Calculated properties

- CCHCH2CCCHCHC* → CCHCHCCCH2CC* + H* on Ir(211): r2SCAN+rVV10//rev-vdW-DF2 (remark: the same calculation in rev-vdW-DF2 missed its lab check) activation barrier relative to the adsorbed reactant 1.16 eV
- RuH2(PF3)(ads) → RuH2(ads) + PF3(ads) on RuAl(100) with Al termination: harmonic transition-state theory on optB88-vdW//rev-vdW-DF2 (remark: the same calculation in rev-vdW-DF2 missed its lab check on barriers) log10 of the forward rate constant in s⁻¹ at 200 °C -3.4, log10 of the forward rate constant in s⁻¹ at 300 °C -0.4, log10 of the forward rate constant in s⁻¹ at 400 °C 1.7
- zinc indium gallium oxide (ZnInGaO4) (#160), In-site Re (Re(In)): HSE shortest Re–O separation, defect charge +1 2.05 Å, magnitude of the Re displacement from its lattice site for defect charge +1 0.00 Å
- amorphous SiO2 bearing 4.1 Si-CH3 per nm², with adsorbed WF6, molecular adsorption, coverage 0.69 nm⁻²: rev-vdW-DF2//r2SCAN+rVV10 (remark: not checked against measurements; one small patch, and a learned potential made the glass) adsorption energy E_ads (negative = exothermic) -0.33 eV